DFT results

At the PET-OMat-S (machine-learned potential) level, tetragonal NbCo4Al5 (space group P4/mmm) shows a bulk modulus of 167 GPa. At the PBEsol level, rhombohedral CdSbP (space group R3m) shows a bulk modulus of 55 GPa. At the HSE06 level, tetragonal Li4IrO4 (space group I4/m) (remark: not the ground state) shows a bulk modulus of 68 GPa. According to PET-OMat-S (machine-learned potential), KYbSe2 (space group P63/mmc) has a bulk modulus of 37 GPa. According to PET-OMAD-S+D3(BJ) (machine-learned potential), monoclinic Ti4SnS10 (space group C2/m) has a bulk modulus of 54 GPa. According to HSE06, tetragonal ScPtAg2 (space group P4/mmm) has a bulk modulus of 115 GPa. At the PET-OMat-S (machine-learned potential) level, Hf5Si2N3 (space group R-3m) shows a bulk modulus of 178 GPa. At the MACE-MPA-0 (machine-learned potential) level, face-centered cubic Au shows a bulk modulus of 135 GPa. Experimentally, it has a bulk modulus of 180 GPa (fcc). At the LDA level, cubic TiCoBi (space group F-43m) shows a bulk modulus of 150 GPa. According to SevenNet-l3i5 (machine-learned potential), PtPd (space group Pmmn) has a bulk modulus of 215 GPa. According to PBEsol, tetragonal Ca2MgCu4Ga3 (space group P-4m2) has a bulk modulus of 72 GPa. According to PET-OMat-S (machine-learned potential), hexagonal Nb3MnSi2Sn2 (space group P-6m2) has a bulk modulus of 115 GPa.